DFT results

CsCl-type MnPd by PBEsol (remark: not the ground state) → mean density of states in a window of roughly ±0.4 eV centred on EF 0.580 states/eV per atom, electron spin polarization in an energy window around EF -46.09 %, maximum local spin moment 3.963 μB; vs lab value: MnPd (CuAuI type, P4/mmm): ordered moment 4.4 μB (for Mn, 298 K, neutron diffraction)
P4 Rh6 Sc1 [P-6], Ru_Rh (11-fold site), 1-in-18 replacement by optPBE-vdW → mean density of states in a window of roughly ±0.4 eV centred on EF 0.479 states/eV per atom